Calculated properties

Task: estimate the DFT (r2SCAN) result for Bi4As3Se (Pm) (remark: without LO-TO splitting).
Answer: maximum zone-center phonon frequency (no LO-TO splitting) 175 cm-1

Q: What does PET-MAD-S 1.6 (machine-learned potential) give for LaCdPb (P63mc) (remark: without LO-TO splitting)?
A: The maximum zone-center phonon frequency (no LO-TO splitting) is 130 cm-1.

Task: estimate the MACE-MPA-0 (machine-learned potential) result for Mg4CdSnS6 (P2/m) (remark: without LO-TO splitting).
Answer: maximum zone-center phonon frequency (no LO-TO splitting) 360 cm-1

Q: What does PET-MAD-S 1.6+D3(BJ) (machine-learned potential) give for InSeCl7 (P1) (remark: without LO-TO splitting)?
A: The maximum zone-center phonon frequency (no LO-TO splitting) is 387 cm-1.

Q: What does PET-OMat-S (machine-learned potential) give for NiCo4 (I4/mmm) (remark: without LO-TO splitting)?
A: The maximum zone-center phonon frequency (no LO-TO splitting) is 256 cm-1.

Task: estimate the MACE-MPA-0 (machine-learned potential) result for CuGaTi2Se6 (R3) (remark: without LO-TO splitting).
Answer: maximum zone-center phonon frequency (no LO-TO splitting) 215 cm-1

Task: estimate the SevenNet-l3i5 (machine-learned potential) result for Y5P (R-3m) (remark: without LO-TO splitting).
Answer: maximum zone-center phonon frequency (no LO-TO splitting) 303 cm-1

Q: What does r2SCAN+D3(BJ) give for AuGaSSe (P3m1) (remark: without LO-TO splitting)?
A: The maximum zone-center phonon frequency (no LO-TO splitting) is 304 cm-1.